Computed values

FeB-type SiTi, neutral native Si interstitial, 32-atom simulation cell, Ti-rich chemical potentials | LDA (remark: doubtful: it includes the strain energy of another functional's geometry) | formation enthalpy: 4.71 eV
AuHf2 [I4/mmm, no. 139] | PBE | heat of formation: -0.45 eV atom⁻¹
CSiSn2 [P3m1, no. 156], N-for-C substitution, 11.1% N doping | PBE | cell length a: 3.924 angstrom | unit-cell parameter c: 6.582 angstrom | mean distance between the dopant and its 4 nearest neighbours: 2.329 angstrom | change in average atomic volume: 0.266 %
alpha-PbO2-type F2Zn, Cu-for-Zn substitution, 12.5% Cu doping | vdW-DF-C09 | total magnetization of the cell: 1 μ_B | maximum spin magnetic moment on a single atom: 0.707 μ_B
N2TaW [P-6m2, no. 187], (11-20) surface plane, 7.3 Å slab | r2SCAN | density of electronic states g(E) within roughly 0.2 eV on either side of the Fermi level: 0.441 states/eV per atom
ordered GeS0.5Te0.25Se0.25 [Pc, no. 7] | rev-vdW-DF2 | electron band mass: 0.31 m_0
CuO [P6_3mc, no. 186], (10-10) surface plane, 10.6 Å slab | PBEsol | surface energy: 0.56 J/m2
ZrSi2, (110) film, about 7 Å thick, with Ta for the outermost Zr | PBE | calculated bandgap: 0.00 eV
half-Heusler LiZnAs [F-43m] | PBEsol | mean atomic volume: 17.0 Å3/atom
Ni3PtSb4Y4 [P-43m, no. 215] | PBE | transverse acoustic velocity v_T in polycrystalline form: 2.632 km/s | Debye temperature from elastic constants: 310.0 K
ordered Hf0.5Ti0.5VO4 [Cm, no. 8] | r2SCAN | maximum spin magnetic moment on a single atom: 0.713 μ_B
HfSn3S8 [R-3m], Bi substituting for S (next to 3 Sn), 1 in 32 | HSE06 (remark: doubtful) | total magnetization of the cell: 1 μ_B
TaW [Cmme], (110) surface, 5.2 Å film | r2SCAN | density of electronic states g(E) within roughly 0.2 eV on either side of the Fermi level: 1.129 states/eV per atom
AlIn2GaP4 [P-42m] | PET-OMat-S+D3(BJ) (machine-learned potential) | mean atomic volume: 22.7 Å3/atom
L12 Al3Zr [Pm-3m, no. 221] | EAM (force field) | alloy formation energy referenced to the Fm-3m phases of zirconium and aluminum: 83.21 meV atom⁻¹
As3GaIn2 [I-4m2, no. 119], Se-for-As substitution (next to 2 Ga and 2 In), substituted fraction x = 1/15 | PET-OMAD-S+D3(BJ) (machine-learned potential) | ΔE_sub: -0.45 eV
CSi3Sn2 [Imm2, no. 44], (010) surface plane, 11.8 Å slab | PBEsol | surface energy: 1.11 J/m2
BaGeMn [P4/nmm, no. 129], (100) surface plane, 9.9 Å slab | r2SCAN (remark: doubtful: this method may have relaxed the cell to another structure than the given one) | density of electronic states g(E) within roughly 0.2 eV on either side of the Fermi level: 0.560 states/eV per atom | degree of spin polarisation around E_F: 1.89 % | maximum spin magnetic moment on a single atom: 2.669 μ_B
NbTi [Cmmm, no. 65], neutral vacant Nb site, supercell size: 32 atoms | r2SCAN | density of electronic states g(E) within roughly 0.4 eV on either side of the Fermi level: 1.502 states/eV per atom
PtSn2, film, in (111) orientation,, ≈11 Å thick, Sn → In substitution at the outermost Sn sites | WC | calculated bandgap: 0.00 eV
MoNb2Si8Ti [C222, no. 21], Bi-for-Si substitution (next to 1 Mo, 2 Nb, 9 Si and 2 Ti), 12.5% Bi doping | SCAN | density of electronic states g(E) within roughly 0.4 eV on either side of the Fermi level: 0.350 states/eV per atom
ZrAsBr [P3m1], sheet, 1 layer | PBE+D3(BJ) | heat of formation: -0.91 eV atom⁻¹
AuMn [Pm-3m], neutral Mn vacancy, 32-atom cell, Mn-rich | MACE-MPA-0 (machine-learned potential) | formation enthalpy: 0.52 eV
hexagonal TeZn [P6_3mc, no. 186], (10-10) surface plane, 14.8 Å slab | rev-vdW-DF2 (remark: doubtful: it includes the strain energy of another functional's geometry) | surface energy: 0.35 J/m2; vs experimental value: TeZn (F-43m): surface energy = 0.56 J/m² ((110) face, fracture energy, fracture experiments)
OZn | PBE+D4 | calculated bandgap: 0.72 eV; vs experimental value: band gap = 3.2 eV (wurtzite)
AlAs2Ga2Sb [P3m1, no. 156], (11-20) surface plane, 6.2 Å slab | MACE-MPA-0 (machine-learned potential) | surface energy: 0.51 J/m2
Fe2Co2PdPtMnNi [R3m] | r2SCAN+rVV10 (remark: doubtful: it includes the strain energy of another functional's geometry) | energy relative to the composition-weighted average of Fe2Co2PdPtNi2 and Fe2Co2PdPtMn2 in their R3m forms: 9.358 meV atom⁻¹
BiSb5Se2Te7 [Cm], sheet, 1 layer | LDA | electron band mass: 0.11 m_0
AsGaInN [P3m1, no. 156], (11-20) surface plane, 5.6 Å slab | PBEsol | E_vac − E_CBM: 4.68 eV
rock-salt SrTe [Fm-3m, no. 225], neutral vacant Te site, 32-atom simulation cell, Te-rich chemical potentials | PET-OMat-S (machine-learned potential) | formation enthalpy: 4.05 eV
ordered Na1.5Li1.5Sb [P3m1, no. 156], (11-20) surface plane, 5.1 Å slab | HSE06@PBE (remark: doubtful: the k-mesh, or the interpolation on it, may be too coarse) | E_vac − E_CBM: 1.84 eV
CNNbTa [R3m, no. 160] | r2SCAN | density of electronic states g(E) within roughly 0.4 eV on either side of the Fermi level: 0.280 states/eV per atom